Simulation summary

## amorphous InGaZnO₄ (a-InGaZnO₄), Ga atom (bonded to 5 O; 3.96 Å from the defect) at an O vacancy holding one H (charge -1; as H on metal; the missing O was bonded to 1 In, 1 Ga and 1 Zn; nearest metals Ga at 1.4 Å, In at 1.7 Å, Zn at 2.2 Å, Zn at 3.3 Å and In at 3.5 Å)
HSE06 on r2SCAN geometries results
remark: such values missed their lab check; a learned potential made the glass; metals trap two of the electrons, and in HSE06 such forms are almost never as stable as charge +1
⁷¹Ga quadrupolar coupling constant C_Q: -10.2 MHz